TaI2Br3 (space group Pmmn)
functional: r2SCAN+rVV10
mean Bader charge (Ta): 2.09 e
mean Bader charge (I): -0.33 e
mean Bader charge (Br): -0.48 e

Zr2NiAs (space group P21/m)
functional: r2SCAN
colour CIELAB (L*): 71
colour CIELAB (a*): 4
colour CIELAB (b*): -2
colour CIELAB (C*): 5

Pd4Pt5Al4 (space group I4/m)
functional: r2SCAN
field gradient Vzz (Pd): 2.92 ×10²¹ V/m²
field gradient's asymmetry (Pd): 0.50
quadrupole coupling size (Pd): 46.6 MHz
highest NQR line (Pd): 13.4 MHz
field gradient Vzz (Al): 1.32 ×10²¹ V/m²
field gradient's asymmetry (Al): 0.40

Ca3FeN3 (space group P6_3/m)
functional: r2SCAN
resistivity times mean free path along worst axis: 266 ×10⁻¹⁶ Ω m²